With DD-PBE0, we obtain for H at an interstitial site in amorphous In-W oxide (In:W = 14:1 at. ratio) (Δμ = 0 relative to ½H₂, E_F = CBM, sample 5 with 156 atoms) (remark: a learned potential made the glass; not checked against measurements) a formation energy at the most stable site in charge state +1 of -1.28 eV, a formation energy at the most stable site in charge state -1 (hydride only at charge -1) of 0.73 eV and a ΔE_f of OH adjacent to two trapped electrons at its lowest-energy site (q = -1) of -0.10 eV.